Ca3Sn2PbHg3O6Cl6 (Cm)
functional: PBEsol+D3(BJ)
remark: doubtful: it includes the strain energy of another functional's geometry
E_mix (ref. CaPbHgO2Cl2 and CaSnHgO2Cl2, both Cm): -3.251 meV per atom